clean (111) surface of palladium, C atom (bonded to H and 2 C, and to Pd of the surface; one of 3 alike) of intact adsorbed pyridine, surface coverage 0.95 nm⁻² by r2SCAN+rVV10 -> d(C–H) 1.09 Å, interatomic distance between bonded C atoms 1.44 Å, C–Pd bond length to the surface 2.19 Å, vertical distance above the highest heavy atom of the adsorbate-free surface 2.1 Å
amorphous In-Ga-Zn oxide (In:Ga:Zn = 2:3:1), O atom (bonded to 2 In, 1 Ga and 1 Zn; 2.76 Å from the defect) at an O vacancy holding two H (charge 0; as two H on metals; the missing O was bonded to 1 In and 2 Ga; nearest metals Ga at 2.0 Å, In at 2.1 Å, Ga at 2.5 Å, In at 3.0 Å and Ga at 3.4 Å) by r2SCAN meta-GGA (remark: not checked against measurements; a learned potential made the glass; with the core hole its sign may differ) -> O 1s binding energy shift without final-state effects, relative to the O average in the defect-free film -0.65 eV, defect-induced initial-state shift in the O 1s binding energy of the same atom 0.10 eV
zirconium(IV) silicate (ZrSiO4) (I41/amd), nitrogen at the oxygen position (NO), total magnetic moment 1 μB for q = +4 and 2 μB for q = +3 by HISS (remark: it has rearranged away from the named sites; the same atoms are lower as another defect; one charge is never the lowest (negative U)) -> generalized coordinate change ΔQ, charge states +4/+3 9.68 amu^½ Å, maximum displacement of any atom between the q = +4 and q = +3 geometries 1.24 Å
C_i near the Al2O3/4H-SiC(0001) interface, 0.6 Å into the amorphous Al2O3 from interface 2, the C face, (000-1), of 4H-SiC against Al2O3, bonded to 1 C + 1 O at charge +2, bonded to 1 Al + 1 C + 1 O at charge -4, Fermi level at the VBM of 4H-SiC, against graphite by r2SCAN meta-GGA (remark: one site in one model; includes a wider rearrangement of the stack; not converged with the cell's size; not checked against measurements) -> E_f (q = -2) 3.05 eV, E_f (q = -3) 4.47 eV, E_f (q = -4) 5.62 eV
amorphous SiO2 with one OH group to six Si (modelled as Si36O75H6), reaction Si-O + HBr → Si-Br + H-O of one molecule with one Si-O bond, at one 1.63 Å bond picked for a low transition state, with the attacked Si bonded to 4 O, and the leaving O to 2 Si at an angle of 136° to the bond by transition-state theory on r2SCAN+rVV10 (remark: not checked against measurements; the glass is a bond-switching model; rough, as the saddle's unstable mode wasn't resolved; no tunnelling or back reaction) -> decadic logarithm of the kinetic prefactor in s⁻¹ with the zero-point vibrational term at 900 °C 11.8
alpha-tellurium(IV) oxide (P41212), strontium at the tellurium position (SrTe), Δμ_i = 0 for all elements, relative to the elemental phases by r2SCAN with HSE06 band edges (remark: not converged with the cell's size; not checked against measurements) -> formation energy with the Fermi level at midgap -4.56 eV, energetically most favorable charge state, Fermi level halfway between VBM and CBM -2 e
Ni2Al3 (P-3m1), V_Al–P complex, energetically preferred Al site, P adjacent to 5 Ni and 6 Al, includes forming the vacancy, phosphorus uptake from PH3 giving off H2, removed atom going to pure aluminum by PBEsol on rescaled r2SCAN geometries (remark: not checked against measurements) -> solution energy E_sol excluding zero-point energy 0.23 eV, E_sol incl. r2SCAN ZPE 0.04 eV
clean GaAs(001)-β2(2×4), reaction Zn(C2H5)2(g) → ZnC2H5* + C2H5* (dissociative adsorption) at the two atoms of one dimer (bare As and bare As), the dimer is a top one, 2.55 nm² cell by r2SCAN+rVV10 (remark: this method missed its lab check on barriers) -> barrier height referenced to the adsorbed state 1.27 eV, saddle-point energy relative to the separated reactants 0.55 eV, reverse barrier height E_b,rev 1.93 eV, overall reaction barrier, maximum energy rise from any state to a subsequent state 1.27 eV
α-aluminum(III) oxide, calcium–copper defect pair (Ca_Al–Cu_i), defect charge of 0 by r2SCAN meta-GGA (remark: such values missed their lab check, which had only other elements) -> Al 2p binding energy shift relative to defect-free bulk in the initial-state approximation (single atom 0.3 Å from the defect centre) -0.02 eV, Al 2p binding energy shift relative to defect-free bulk in the initial-state approximation (single atom 4.7 Å from the defect centre) 0.34 eV
NH2/H-terminated AlN(10-10) (one NH2 on each top-layer Al, one H on each top-layer N), Cl atom (in Cl3Si; bonded to Si; Cl-Si 2.09 Å; one of 2 alike) of the adsorbed product of the step N-H* + SiCl4 → N-SiCl3* + HCl, surface coverage 1.08 nm⁻² by PBEsol ΔSCF on r2SCAN+rVV10 geometries (remark: not checked against measurements; the product may have lower forms) -> Cl 2p3/2 BE shift (reference: Cl attached to Si in SiCl4 vapor) -3.61 eV
H3PO4 attack on the Si-O bond of the cluster Si(OH)3-OC(O)CH3 representing deposited SiO2, aqueous phase, 3 extra explicit H2O, [etchant] = 1 M, associative pathway by PBE0-D3(BJ)/SMD//B3LYP-D4 (remark: this method missed its lab check) -> overall free-energy barrier ΔG‡ (25 °C, largest climb from the reactants or any earlier minimum) 33.6 kJ/mol, per-bond log10 TST rate (rate in s⁻¹) for 1 M etchant at T = 25 °C 6.9
homogeneous gas-phase protolytic reaction between BH2CH3 and H2 producing BH3 and CH4 by ωB97X-D3(BJ) -> internuclear separation of the reacting B–C bond in the first reactant 1.56 Å, MBO(B–C) for the reacting bond in the first reactant 1.16, Hirshfeld charge of B in the first reactant 0.18 e, d(H–H) of the reacting bond in the second reactant 0.76 Å, order of the reacting hydrogen-hydrogen bond in the second reactant from Mayer analysis 1.00